r²SCAN+rVV10 with HSE06 band edges gives orthorhombic Nb₅B₆(010)/cubic GaP(110) (remark: this method failed a lab check: a barrier's change between two metals on one substrate) a Schottky barrier to the conduction band of 1.47 eV and a Schottky barrier to the valence band of 0.75 eV.

r²SCAN with HSE06 band edges gives HfNi2Ga on 4H-SiC(000-1) (remark: this method failed its lab check) a Schottky barrier to the conduction band of 1.51 eV and a Schottky barrier to the valence band of 1.62 eV.